First-principles data

Calculations on a P_i center in cubic ordered In0.25Al0.75As [P-43m] (ordered alloy) with DD-RSH-CAM yield a distance from the P atom to its nearest neighbour, Al (charge +1) of 2.25 Å and a distance from the P atom to its nearest neighbour, Al (charge -1) of 2.27 Å.